Computed values

1. CoSi2(111) without adsorbates, its outer trilayer consisting of one Co plane between two Si planes, surface Si atom (bonded to 2 Co, and to 2 Cl and Ta of the adsorbate; 0.9 Å above the adsorbate-free surface's top heavy atom) beside reacted TaCl5 (split into Cl3Ta (on Co and Si), Cl (on Si) and Cl (on Co and Si)), coverage 0.91 × 10¹⁴ cm⁻²: r2SCAN on r2SCAN+rVV10 geometries (remark: other products may be lower) Bader charge of Si (ground state) 1.16 e, Bader charge of Si (with the core hole, counting its charge) 0.47 e
2. TiO2(001) (anatase, hydroxylated, terminal OH at 4.7 nm⁻²), N atom (in C11H24HfN3; bonded to H, 2 C and Hf) of reacted HfCp(NMe2)3 (turned into C11H24HfN3 (with H from the slab, on O)), coverage 0.78 × 10¹⁴ cm⁻²: PBEsol ΔSCF on r2SCAN+rVV10 geometries (remark: not checked against measurements; the real surface's full reconstruction is left out; other products may be lower) core-level N 1s binding-energy shift (relative to N bonded to 2 C and Hf in gaseous HfCp(NMe2)3) 1.96 eV
3. gas-phase reaction Sc(Me-amd)3 → Sc(CH3NC(CH2)NCH3)(Me-amd) + HMe-amd, HMe-amd: N,N'-dimethylacetamidine, Me-amd: N,N'-dimethylacetamidinate: ωB97M-V//PBE0-D3(BJ) (remark: this method missed its lab check on main-group barriers; the saddle lies below the separated products) activation enthalpy at 298 K (one step) 173.1 kJ/mol
4. nitrogen adatom on the (100) face of CoSi with both cobalt and silicon in the terminating layer: RPBE//rev-vdW-DF2 (remark: the same calculation in rev-vdW-DF2 missed its lab check) formation energy (against NH3(g) and H2(g)) 1.18 eV
5. gas-phase DEA reaction MnF3 + e⁻ → MnF2⁻ + F: B2GP-PLYP-D3(BJ)//ωB97X-D3(BJ) (remark: not checked against measurements; spin-contaminated) thermochemical threshold energy at 0 K 1.99 eV
6. amorphous InGaZnO4 (cooled at 3 K/ps), In atom (bonded to 5 O; to 6 O without the defect; 2.35 Å from the defect) at an O vacancy (charge +2; the missing O was bonded to 3 In; nearest metals In at 2.2 Å, In at 2.3 Å, In at 2.4 Å, Zn at 2.8 Å and Ga at 3.4 Å): HSE06 on r2SCAN geometries (remark: such values missed their lab check, which had only other elements; a learned potential made the glass; includes a lasting rearrangement of the glass) quadrupole coupling C_Q of ¹¹⁵In -169 MHz
7. gas-phase dissociative electron attachment e⁻ + Mo(O)EtCl → MoOCl + C2H5⁻: ωB97M-V//ωB97X-D3(BJ) (remark: not checked against measurements; a ground state's spin is unsure) thermochemical threshold energy at 0 K 2.91 eV
8. decomposition of chemisorbed or physisorbed CHOH to surface-bound HCO and H on N/Ti-terminated TiN(100): rev-vdW-DF2 (remark: not checked against measurements) reaction energy (each species adsorbed separately) -0.05 eV
9. gaseous TaCl2⁻, triplet, anion of: tantalum dichloride: ωB97X-D3(BJ) (remark: a ground state's spin is unsure) harmonic wavenumber (mode 1 of 4 in ascending order) 60 cm-1, harmonic wavenumber (mode 2 of 4 in ascending order) 60 cm-1, harmonic wavenumber (mode 3 of 4 in ascending order) 334 cm-1, harmonic wavenumber (mode 4 of 4 in ascending order) 343 cm-1
10. splitting of chemisorbed COH into adsorbed CO and a hydrogen adatom on Si-terminated NbSi2(10-12): rev-vdW-DF2 O-H distance in the transition state (breaking bond) 1.28 Å, magnitude of the transition state's imaginary frequency (rigid slab) 1292 cm-1, net Bader charge on the adsorbate in the transition state -1.46 e, zero-point correction to the forward barrier -0.18 eV
11. amorphous Si2N2O with 1.7 NH2, 3.4 OH and 3.4 NH per nm², C atom (in C2H4O; bonded to H, O and C, and to N of the surface) of reacted MeCHO (turned into C2H6NO (with NH2 from the slab, on Si)), coverage 0.85 × 10¹⁴ cm⁻²: HSE06 ΔSCF on r2SCAN+rVV10 geometries (remark: its lab check passed, but had no case like this; one small patch, and a learned potential made the glass; the surface is metastable, as it has a lower form; other products may be lower) core-level C 1s binding energy (from the vacuum level of the adsorbate-free surface, calibrated to one measured line) 292.61 eV
12. gaseous GeCl2I2⁻, doublet, anion of: dichlorodiiodogermane: ωB97X-D3(BJ) Hirshfeld charge on the Ge atom 0.17 e, Hirshfeld charge on each Cl atom -0.26 e, Hirshfeld charge on each I atom -0.32 e, Hirshfeld spin population on the Ge atom 0.27, Hirshfeld spin population on each Cl atom 0.06, Hirshfeld spin population on each I atom 0.31
13. decomposition of the BN adsorbate to B and N adatoms on silicon-terminated TaSi2(10-12): harmonic transition-state theory on r2SCAN+rVV10//rev-vdW-DF2 (remark: the same calculation in rev-vdW-DF2 missed its lab check on barriers) log10 of the forward rate constant in s⁻¹ (200 °C) 3.5, log10 of the forward rate constant in s⁻¹ (300 °C) 5.1, log10 of the forward rate constant in s⁻¹ (400 °C) 6.3
14. Ni(CH3)Cl* dissociation into NiCl* and CH3* on the Al/Ni-terminated NiAl(110) surface: r2SCAN+rVV10//rev-vdW-DF2 (remark: this method puts whole depositions too far uphill) reaction energy (each species adsorbed separately) 0.33 eV
15. H-terminated Si(111) with one H per top-layer Si atom, etch step (*Si)SiH2F → *SiF + SiH2(g) (SiH2 leaving), lateral cell area of 1.15 nm²: r2SCAN+rVV10 (remark: this method missed its lab check on barriers; a structure isn't fully relaxed; the products lie above the transition state; the saddle covers only part of the step) overall barrier (largest rise from any state to a later one, desorption included) 3.08 eV
16. polar orthorhombic (Pca21) ZrO2 with Y on 6.25% of the cation sites and F on 3.12% of the anion sites, stress-free, one quasi-random Zr30Y2O62F2 cell: r2SCAN+rVV10 mean static permittivity (at fixed strain) 24.4, static permittivity along the long axis a (at fixed strain) 20.8, static permittivity along b (at fixed strain) 25.9, static permittivity along the polar axis c (at fixed strain) 26.3
17. amorphous indium gallium zinc oxide with an atomic ratio of In:Ga:Zn = 2:1:1, O atom (bonded to 1 In, 1 Ga and 1 Zn at 1.83 to 2.11 Å), defect-free quenched configuration #4: r2SCAN with semicore states (remark: such values missed their lab check; a learned potential made the glass) quadrupole coupling C_Q of ¹⁷O -4.50 MHz
18. model Cu native oxide (Cu2O(100), [μ-OH] = 5.6 nm⁻²) vs. a-SiO2 ([OH] = 4.1 nm⁻²), initial uptake of tetrakis(dimethylamido)titanium with no inhibitor, precursor pressure of 10 Pa: transition-state theory on rev-vdW-DF2//r2SCAN+rVV10 (no better than guessing on published processes) (remark: this method missed its lab check on sticking probabilities; first steps on ideal surfaces, not a film's selectivity; one patch of a glass that a learned potential made; the slab has a lower form; this approach missed its lab check on selectivity; uptake on SiO2 may be too high) log10 of the uptake rate on oxidised Cu over that on SiO2 (150 °C) -0.8, log10 of the uptake rate on oxidised Cu over that on SiO2 (250 °C) -1.7, log10 of the uptake rate on oxidised Cu over that on SiO2 (350 °C) -1.3
19. Ge-substituted Hf0.5Zr0.5O2 (monoclinic, P21/c) with a Ge cation fraction of 6.25%, epitaxial constraint: polar phase (001), biaxial strain -3%, orientation of lowest energy for this phase, 1 SQS, Hf15Zr15Ge2O64: r2SCAN+rVV10 mean Born effective charge of Ge 4.46 e, mean Born effective charge of Hf 5.16 e, mean Born effective charge of Zr 5.27 e, mean Born effective charge of O -2.58 e
20. Al3Sc (scandium trialuminide) in Pm-3m, cubic, superlattice extrinsic SF lying in the (111) plane, two-layer fault, R = 1/3[-1-12] per layer: DFT-r2SCAN (remark: this method missed its lab check) fault energy 141 mJ/m²
21. gaseous SiEt2Cl2, name: dichlorodiethylsilane: r2SCAN-D4//ωB97X-D3(BJ) (remark: not checked against measurements; the ion is at best metastable) anion vertical detachment energy 2.20 eV
22. hexagonal gallium nitride, V_Ga-mediated Fe_Ga diffusion, path: the lowest for long-range travel within one plane, charge -3: DFT-PBEsol (remark: not checked against measurements) migration barrier 1.84 eV
23. wurtzite AlN in P63mc, O on N's site next to a vacancy of Al, in its lowest form at each charge: DFT-HSE06 (remark: the spin is unsure; not checked against measurements) change in formation energy at a hydrostatic volume change of -1.5% (charge 0) 38 meV, change in formation energy at a hydrostatic volume change of +1.5% (charge 0) -53 meV, change in formation energy at -2% biaxial strain in the (001) plane (charge 0) 68 meV, change in formation energy at +2% biaxial strain in the (001) plane (charge 0) -182 meV, change in formation energy at -1% strain under uniaxial stress along [100] in the most favourable orientation (charge 0) -12 meV, change in formation energy at +1% strain under uniaxial stress along [100] in the most favourable orientation (charge 0) -42 meV
24. gaseous Ge(allyl)Me3, name: (allyl)trimethylgermane: ωB97M-V without VV10//ωB97X-D3(BJ) (remark: not checked against measurements) mean static electronic polarizability 16.1 Å³
25. CCHCHC adsorbed on Ir(111) already carrying 5.8 O adatoms per square nanometre, simulation cell of 1.03 nm² in the surface plane: RPBE//rev-vdW-DF2 (remark: the same calculation in rev-vdW-DF2 missed its lab check on clean surfaces) formation energy (against CH4(g) and H2(g)) 6.31 eV, change in adsorption energy from the clean surface (positive if weaker) 1.12 eV
26. pristine ruthenium (0001) substrate, C atom (bonded to 3 H and Al, and to Ru of the surface; one of 2 alike) of intact adsorbed AlMe2(OiPr), coverage 0.99 × 10¹⁴ cm⁻²: PBEsol ΔSCF on r2SCAN+rVV10 geometries (remark: its lab check passed, but had no case like this; at best metastable, as a reacted form is lower) core-level C 1s binding energy (from the Fermi level, calibrated to one measured line) 283.52 eV
27. gas-phase reaction Ni(Me-amd)2 → NiH(Me-amd) + CH3NC(CH3)NCH2, Me-amd: N,N'-dimethylacetamidinate: transition-state theory on CCSD(T)//ωB97M-V with Lindemann falloff (remark: the same calculation in ωB97M-V missed its lab check on main-group rates; the saddle lies below the separated products; a large T1 diagnostic; a ground state's spin is unsure; a bond opens before this saddle, over an unknown barrier; the products need a change of spin) log10 of an upper bound on the rate constant in s⁻¹ (300 °C, in 100 Pa of N2) -6.2
28. the gas-phase reaction MoO2Br2 + SiH3OH → MoO(OSiH3)(OH)Br2, second reactant: a molecular model of a lone silanol, in its smallest model; surface modeled: silica: ωB97X-D3(BJ) Hirshfeld charge on the Mo in the first reactant 0.83 e, H-O distance (reacting bond in the second reactant) 0.96 Å, H-O Mayer bond order (reacting bond in the second reactant) 0.94
29. substitutional F on the O site in amorphous In-Zn-O (In:Zn = 2:1), on a fourfold O site with Zn (1.96, 2.04 Å) and In (2.13, 2.20 Å) neighbors in the pristine host, Fermi energy at the conduction band edge, with respect to ½F2 and ½O2: DFT-HSE06 (remark: a learned potential made the glass; not checked against measurements; one site in one model) formation energy (charge +1) -1.25 eV
30. the gas-phase ion-pair formation e⁻ + CHF2CHF → CHF2CF⁺ + H⁻ + e⁻, parent molecule: 1,2,2-trifluoroethyl radical: ωB97M-V//ωB97X-D3(BJ) (remark: not checked against measurements) thermochemical threshold energy at 0 K 13.24 eV
31. Sb-for-Si substitution at the Ru(0001)/Si-terminated CoSi2(111) CSL interface, substituting on the most open Si site, one solute atom per 0.86 nm², matched at 7:13 surface cells, rotated by 5.2°, Ru strained by 2% and 2%: DFT-r2SCAN (remark: not checked against measurements; an idealized interface, with no sites tried inside the Ru) segregation energy from a substitutional site in bulk CoSi2 (negative if bound) -0.31 eV
32. S-adsorbed Mo(110) (θ = 14.3 S/nm², initially adsorbate-free surface), lateral cell area of 0.84 nm²: rev-vdW-DF2//r2SCAN+rVV10 (remark: a rebuilt layer, which a real surface needn't reach; r2SCAN+rVV10 missed its lab check on level shifts) work function 5.50 eV, change in work function from the unmodified surface 0.72 eV